DFT results

PBEsol predicts that the neutral Na self-interstitial in Cs₂F₆NaW in Fm-3m (30-atom cell) (remark: doubtful: the average over energy may be far from the value at the Fermi level itself, and can even change the other way) has a density of states N(E) averaged over approximately E_F ± 0.4 eV of 0.791 states/eV per atom.